A (1 1 0) slab of wolframite-type magnesium molybdate (P2/c, #13) (film thickness 10.9 Å) was studied in r2SCAN meta-GGA, where its γ_surf equals 0.82 J/m^2.